First-principles data

## Zn3Ba4 in R-3m, Va_Ba^{×} (7-fold site), 28-atom cell, Zn-rich
GGA-PBEsol results
formation energy: 1.42 eV

## dysprosium orthoaluminate perovskite, (001) surface, 5.2 Å film
GGA-PBEsol results
mean distance to the nearest neighbour: 1.893 Å
distance between the film's outermost nuclei: 4.436 Å
shortest distance between two atoms: 1.794 Å

## Ta3VMn4Co8 in Pm-3m
r²SCAN results
density: 10.39 g/cm³
mean distance to the nearest neighbour: 2.531 Å
lattice constant a: 5.901 Å
mean distance from Ta to its 8 nearest neighbours: 2.571 Å
mean distance from V to its 8 nearest neighbours: 2.507 Å

## V4AuC2S in P-6m2, neutral S vacancy, 32-atom cell, from the pure elements
HSE results
remark: doubtful: it includes the strain energy of another functional's geometry
formation energy: 2.11 eV

## Ag2HgSI2 in Cmc21, (100) surface, 20.3 Å film
GGA-PBEsol results
ionization energy: 5.63 eV

## Ni3MnTe3Se in R3m
MACE-MPA-0 (machine-learned potential) results
volume: 22.0 Å³/atom

## Al5Ni2Co2Rh in P4/mmm, (110) surface, 8.1 Å film
GGA-PBEsol results
surface energy: 2.08 J/m2

## thortveitite-type indium digermanate in C2/m, Nb_In, 1 in 6
GGA-PBEsol results
calculated widest gap near the Fermi level: 1.969 eV
calculated gap between filled and empty levels: 0.000 eV
observed: undoped In2Ge2O7 (C2/m): band gap 4.43 eV

## Sc4SbS4 in C2/m
PET-OMat-S (machine-learned potential) results
bulk modulus: 65 GPa

## VCsCl6 in F-43m, Sn_V, 1 in 4
PET-OMat-S (machine-learned potential) results
substitution energy: 1.60 eV

## Y2IrSi in Amm2
GGA-PBEsol results
volume: 21.3 Å³/atom

## MnCo2Ni5 in Fmm2
GGA-PBEsol results
volume: 10.6 Å³/atom

## TeAsCl, sheet
GGA-PBEsol results
lattice constant a: 3.861 Å
height between the outermost atoms: 3.125 Å

## alpha-cristobalite germanium(IV) oxide, Va_Ge^{×}, 24-atom cell
PBEsol+SOC results
remark: doubtful
calculated widest gap near the Fermi level: 1.441 eV
observed: undoped GeO2 (amorphous): optical gap 5.6 eV (absorption edge, fused glass)

## SrSbO3 in C2/m
GGA-PBEsol results
mean electron effective mass: 0.34 m_e

## AlBiB2O6 in C2
SevenNet-0 (machine-learned potential) results
shear modulus (Hill average): 15.45 GPa
Young's modulus (Hill average): 38.75 GPa
highest zone-centre vibration of the computed cell: 1360 cm⁻¹
Poisson's ratio (Hill average): 0.254
longitudinal speed of sound in a polycrystal: 3.429 km/s
transverse speed of sound in a polycrystal: 1.969 km/s